First-principles data

According to DFT-r2SCAN, Ba1 Ge2 O7 Zr1 (space group C2, No. 5) (remark: without LO-TO splitting) has a highest zone-center phonon frequency of 864 cm⁻¹.

At the r²SCAN+rVV10 level, ErCl3 (space group C2/m) (at 300 K) shows a frequency below which heat is carried in 100 nm grains (50%) of 33 cm-1 and a frequency below which heat is carried in 100 nm grains (90%) of 102 cm-1.

According to DFT-r2SCAN, Mn1 Se3 Zr1 (space group C2/m, No. 12) has an isochoric specific heat at 298 K of 0.313 J/(g K).

According to DFT-r2SCAN, Ag3HfF7 (space group Cm) has a volume of 14 Å³ per atom.

According to DFT-r2SCAN, Ca5 Mn1 S6 (space group C2/m, No. 12) (absolute temperature 300 K) has a lattice thermal conductivity within one 100 nm grain (a) of 2.7 W/(m K), a lattice thermal conductivity within one 100 nm grain (b) of 2.4 W/(m K) and a lattice thermal conductivity within one 100 nm grain (c) of 2.8 W/(m K).

According to r²SCAN+rVV10, K2 Pa1 Se3 (space group C2/m, No. 12) (absolute temperature 600 K) has a median free path (heat carriers) of 11 nm, a median speed (heat carriers) of 1.7 km/s and a median lifetime (heat carriers) of 6.2 ps.

At the r²SCAN and r²SCAN+rVV10 level, ZnRe$_2$O$_8$ (zinc perrhenate) (space group P$\bar{3}$m1, No. 164) (remark: has imaginary modes) shows an electronic permittivity of 3.04, a refractive index of 1.74, a birefringence of 0.059, a reflectance below the gap of 0.074, an electronic polarisability of 16.4 Å³ per formula unit and a highest polar longitudinal frequency of 1043 cm-1.

At the DFT-r2SCAN level, GeB4O7 (space group Pmn21) (at 600 K) shows a cubic forces at classical thermal displacements percent of harmonic of 14, a four phonon percent of heat carrying phonons scattering of 7 and a tunnelling percent of conductivity of 14.